{"formula": "Pt2NiGa", "sg": "P4/mmm", "case": "neutral platinum antisite on the gallium site, 32-atom supercell, referenced to the pure elements", "xc": "DFT (PBEsol)", "defect formation energy [eV]": 2.0}
{"formula": "cubic pyrochlore Ca2Nb2O7", "case": "gold substitutional on niobium, substituted fraction x = 1/8", "xc": "DFT (r2SCAN)", "unit-cell edge length a [Å]": 10.42, "mean dopant–neighbour distance over the 6 closest atoms [Å]": 1.985, "ΔV/V (per-atom volumes) [%]": -0.484}
{"formula": "Hf4Mn3Ir", "sg": "Pmmm", "xc": "DFT (PBEsol)", "net spin moment [μB per atom]": 0.1}
{"formula": "Ta5W2VC8", "sg": "Cm", "case": "neutral tantalum vacancy defect (site 1 of 5), 48-atom supercell, referenced to the pure elements", "xc": "DFT (LDA)", "remark": "doubtful: it includes the strain energy of another functional's geometry", "defect formation energy [eV]": 4.5}
{"formula": "alpha-cristobalite GeO2", "sg": "P41212", "lab value": "a = 4.99, c = 7.06 Å (α-cristobalite type)", "xc": "DFT (PBEsol)", "unit-cell edge length a [Å]": 4.983, "length of lattice vector c [Å]": 7.190}
{"formula": "La3PSe2", "sg": "Immm", "case": "neutral phosphorus antisite on the selenium site, simulation box of 30 atoms", "xc": "hybrid DFT (HSE06)", "electronic density of states near the Fermi level (within about 0.4 eV) [states/eV per atom]": 0.348}
{"formula": "L12 FePd3", "sg": "Pm-3m", "case": "molybdenum substitutional on iron, substituted fraction x = 1/8", "xc": "DFT (r2SCAN)", "electronic density of states near the Fermi level (within about 0.4 eV) [states/eV per atom]": 0.713, "spin polarisation in the vicinity of the Fermi level [%]": -39.97, "maximum site-projected spin moment [μB]": 3.646}
{"formula": "(1 0 0)-oriented ordered PbS0.8Te0.2 surface", "sg": "Immm", "case": "8.5 Å slab", "xc": "hybrid DFT (HSE06)", "valence band maximum below the vacuum level [eV]": 4.5}
{"formula": "Zr3N2", "sg": "Immm", "case": "neutral zirconium vacancy defect (site 1 of 2), 35-atom cell, Zr-rich growth conditions", "xc": "DFT (r2SCAN)", "defect formation energy [eV]": 3.7}
{"formula": "CaLaCuSe2Te", "sg": "Cmcm", "case": "As substituting for Te, 1 in 6", "xc": "MS-B86bl", "remark": "doubtful: the moment doesn't fit the electron count, so bands are partly filled on this k-mesh", "total spin magnetic moment of the cell [μB]": 0.644, "maximum site-projected spin moment [μB]": 0.106}
{"formula": "BaMgAu2Zn2", "sg": "P-3m1", "xc": "DFT (PBEsol)", "bulk modulus K [GPa]": 63}
{"formula": "CrWN2", "sg": "Cm", "case": "indium substitutional on chromium, substituted fraction x = 1/8", "xc": "PBEsol+DMFT", "maximum PM-phase persistent d-shell moment [μB]": 2.726, "maximum equal-time d-shell moment [μB]": 3.063}
{"formula": "AgInTe4", "sg": "P-1", "xc": "DFT (r2SCAN)", "bulk modulus K [GPa]": 28}
{"formula": "ZrTiGe2O8", "sg": "Cmm2", "xc": "DFT (r2SCAN)", "calculated band-gap energy [eV]": 2.3}
{"formula": "Ni8InSn2", "sg": "Immm", "case": "neutral Ni vacancy (11-fold site), 33-atom cell", "xc": "r²SCAN+rVV10", "electronic density of states near the Fermi level (within about 0.4 eV) [states/eV per atom]": 0.879}
{"formula": "Ca3Pt2Ga9", "sg": "C2/m", "case": "tantalum substitutional on calcium (16-fold site), substituted fraction x = 1/6", "xc": "hybrid DFT (HSE06)", "electronic density of states near the Fermi level (within about 0.4 eV) [states/eV per atom]": 0.241}
{"formula": "SrTeO3", "sg": "P21/c", "case": "P substituting for O (site 3 of 3), 1 in 24", "xc": "DFT (r2SCAN)", "substitutional energy [eV]": 5.2}
{"formula": "CuAl2-type Ta2Ni", "case": "gold substitutional on nickel, substituted fraction x = 1/8", "xc": "rVV10", "electronic density of states near the Fermi level (within about 0.4 eV) [states/eV per atom]": 0.905}
{"formula": "ScPo", "sg": "P63/mmc", "case": "(11-20) surface, 4.0 Å film", "xc": "hybrid DFT (HSE06)", "calculated band-gap energy [eV]": 0.0}
{"formula": "tetragonal SrNbO3", "xc": "optB88-vdW", "electronic density of states near the Fermi level (within about 0.4 eV) [states/eV per atom]": 0.254}
{"formula": "MoSSe", "sg": "Pnnm", "case": "bromine substitutional on selenium, substituted fraction x = 1/8", "xc": "rVV10", "remark": "doubtful", "total spin magnetic moment of the cell [μB]": 0.154, "maximum site-projected spin moment [μB]": 0.033}
{"formula": "In6Ga2TeSe7", "sg": "Cm", "case": "nanosheet, 1-layer slab", "xc": "rVV10", "calculated band-gap energy [eV]": 1.3}
{"formula": "MgCu2SiS3Se", "sg": "Cm", "case": "chlorine substitutional on sulfur (site 1 of 2), substituted fraction x = 1/15", "xc": "HSEsol", "calculated maximum gap around the Fermi energy [eV]": 1.341, "calculated ε(lowest unoccupied) − ε(highest occupied) [eV]": 1.341, "total spin magnetic moment of the cell [μB]": 1, "maximum site-projected spin moment [μB]": 0.262}
{"formula": "(1 0 0)-oriented Nb8Ni surface", "sg": "I4/mmm", "case": "4.8 Å slab", "xc": "HISS", "remark": "doubtful: it includes the strain energy of another functional's geometry", "surface formation energy [J m⁻²]": 2.8}